First-principles data

YbLaH2O4 in Pm by DFT-r2SCAN => volume 12 Å³/atom
Sr3SSe2 in Immm by WC => volume 29 Å³/atom
PdLaGeN in P4/nmm by DFT-PBEsol => volume 17 Å³/atom
NiNbZrSi2 in C2/m by DFT-PBEsol => volume 15 Å³/atom